Q: What does DFT-r2SCAN give for a substitutional Co impurity at the Y site in C-type Y2O3 (on the Y site with 6 O neighbours at a mean 2.28 Å, net spin 6 μB at charge +2 and 5 μB at charge +1, in a metastable form at charge +1) (remark: the same atoms are lower as another defect; the spin is unsure; one charge would lose its carrier to a band; from an extrapolated curve; such values missed their lab check)?
A: The relaxation energy in charge state +2, from the equilibrium geometry of charge state +1 is 0.65 eV and the Huang–Rhys S of the final charge state +2 after a vertical transition at the geometry of charge state +1 is 17.

Task: estimate the DFT-HSE06 result for a regular O atom (as a self-trapping site) near the interface of amorphous Al2O3 on amorphous InGa3Zn2O8 (3.8 Å into the amorphous Al2O3 from interface 2, at a site bonded to 2 Al) (remark: one site in one model; the glass itself may hold the carrier; this method missed its lab check; includes rebonding).
Answer: vertical trap level ET − EV(a-InGa3Zn2O8) for charge +1 → 0 2.76 eV, E_rel (q: +1 → 0, after the vertical transition) 1.81 eV and offset ΔQ of the potential energy minima in the configuration coordinate diagram, +1/0 4.8 amu^½ Å

Task: estimate the LAK on r2SCAN geometries result for an O atom (of a hydroxyl; neighbours Zn at 2.06 Å (which has 4 O), Zn at 2.07 Å (4 O), In at 2.27 Å (5 O); H at 0.967 Å; 0.97 Å from the defect) at an O vacancy holding two H (charge +2; as one H on metal and a hydroxyl; the missing O was bonded to 3 In and 1 Zn; nearest metals In at 2.1 Å, In at 2.1 Å, Zn at 2.5 Å, In at 2.6 Å and Zn at 3.2 Å) in amorphous In-Ga-Zn oxide (In:Ga:Zn = 2:1:3) (remark: such values missed their lab check; a learned potential made the glass).
Answer: oxygen-17 quadrupolar coupling C_Q -7.42 MHz and EFG asymmetry parameter η 0.14

Task: estimate the DFT-r2SCAN result for ferroelectric Pca21-phase Hf0.5Zr0.5O2 with uncompensated V_O (1.56% of O sites) ((001) film at 0% biaxial strain, one quasi-random Hf16Zr16O63 cell, uniform polarization reversal with oxygen crossing the cation planes, through Pbcm) (remark: the same calculation in r2SCAN+rVV10 missed its lab check; real films switch at far lower fields).
Answer: intrinsic coercive field from the maximum slope of the switching path, forward 16.2 MV/cm and intrinsic Ec from the steepest slope of the path (backward) 16.3 MV/cm

Q: What does ωB97M-V/C-PCM//B3LYP-D4 give for the aqueous cleavage of the Si-O bond of Si(OH)F2-OSi(OH)3 (a cluster model of SiO2) by F⁻ with NH4⁺ (3 further explicit waters, etchant at 1 mol/L, its parts already together, an alternative to the lowest path found, associative path) (remark: this method missed its lab check)?
A: The Gibbs energy of activation at 25 °C taken as the largest increase from the reactants or any preceding minimum is 79.1 kJ mol⁻¹.

Q: What does DFT-r2SCAN give for Ti5Si3 [P63/mcm, #193] (Mn5Si3-type structure, in shear on (01-10) along [0001], other stresses relaxed)?
A: The Ti-Si bond length (most elongated bond of this type) under a shear strain of 17.5% is 2.895 Å, the Ti-Si bond length (most elongated bond of this type) under a shear strain of 21% is 2.985 Å, the Ti-Si bond length (most elongated bond of this type) under a shear strain of 22.8% is 3.045 Å, the Ti-Si bond length (most elongated bond of this type) under a shear strain of 24.5% is 3.113 Å, the Ti-Si bond length (most elongated bond of this type) under a shear strain of 25.4% is 3.159 Å and the Ti-Si bond length (most elongated bond of this type) under a shear strain of 26.2% is 3.228 Å.

Q: What does rev-vdW-DF2 give for CO adsorbed on Al-terminated γ-TiAl(110) precovered with 17.5 Al per nm² (1.37 nm² cell)?
A: The Bader charge on the adsorbate (net) is -2.99 e, the Δφ on adsorption is -0.07 eV and the highest harmonic vibrational frequency of the adsorbate is 673 cm^-1.

Task: estimate the ωB97M-V/SMD//B3LYP-D4 result for the aqueous cleavage of the Y-O bond of Y(OH)2(H2O)-OY(OH)2(H2O) (a cluster model of Y2O3) by water (3 further explicit waters, in pure water, hydrolysis) (remark: this method missed its lab check; the change with temperature is unreliable; the metal has fewer neighbors than in many solids, so may react far more easily than its film; the metal may hold too few waters; ωB97M-V's barriers on metals are below measured ones; forms with a further bridge, which can be much lower, were left out).
Answer: Gibbs energy of activation at 80 °C taken as the largest increase from the reactants or any preceding minimum 38.6 kJ mol⁻¹, log10 of the pseudo-first-order Eyring rate constant per bond in s⁻¹ at 80 °C in pure water 7.2, Gibbs energy of activation at 160 °C taken as the largest increase from the reactants or any preceding minimum 41.4 kJ mol⁻¹ and log10 of the pseudo-first-order Eyring rate constant per bond in s⁻¹ at 160 °C in pure water 8.0

Task: estimate the DD-r2SCAN result for Hg on In's site in bixbyite In2O3 [Ia-3] (on the In site with 6 O neighbours at a mean 2.19 Å, net spin 0 μB at charge +1 and 1 μB at charge 0) (remark: a lower electronic state was found; such values missed their lab check).
Answer: luminescence band width at 0 K for capture of an electron by the defect with charge +1 0.56 eV

Task: estimate the optB88-vdW//rev-vdW-DF2 result for the reaction Rh(cod)(Cp)* + O* → Rh(cyclo[CCHCHCHCH])(cod)* + OH* on Rh(100) (cod: 1,5-cyclooctadiene) (remark: this method puts whole depositions too far uphill; an adsorbate's ring lies on the surface, and has nearly left its metal).
Answer: surface reaction energy ΔE, each adsorbate in its own cell -2.22 eV

Task: estimate the DFT-HSE06 result for an O vacancy in the interfacial region between an amorphous Al2O3 film and the ZnO(11-20) substrate (5.6 Å into the ZnO from interface 2, at a site bonded to 4 Zn) (remark: one site in one model; this method missed its lab check).
Answer: thermodynamic charge transition level ε(+2/0) referenced to the ZnO valence band maximum 1.65 eV, thermodynamic transition level (+2/0), energy below the conduction band edge of ZnO 0.88 eV, defect level (+2/0) above EV of a-Al2O3 2.21 eV and energy from the +2/0 transition level up to the amorphous Al2O3 CBM 3.23 eV

Q: What does ωB97M-V//r2SCAN+rVV10 give for the Si2H6 + bare wurtzite ZnO(10-10) system (coverage 0.75 per nm², intact) (remark: not checked against measurements; at best metastable, as a reacted form is lower in r2SCAN+rVV10)?
A: The adsorption energy, defined as E(adsorbate/surface) − E(surface) − E(free adsorbate) is -0.82 eV.